DFT results

| Formula | Space group | Method | Remark | Relative energy vs. the P42/mnm polymorph [meV per atom] |
|---|---|---|---|---|
| alpha-KrF2 | I4/mmm | PET-MAD-S 1.6 (machine-learned potential) | doubtful: it includes the strain energy of another functional's geometry | 6.70 |
| wurtzite mercury telluride | - | Stillinger-Weber (force field) | - | -71.29 |
| carbon dioxide phase I | - | r²SCAN | doubtful: it includes the strain energy of another functional's geometry | -7.89 |
| orthorhombic In₃Rh | No. 63 | optB88-vdW | doubtful: it includes the strain energy of another functional's geometry | 17.66 |
| cubic carbon diselenide (CSe₂) | No. 205 | r²SCAN | doubtful: it includes the strain energy of another functional's geometry | -14.58 |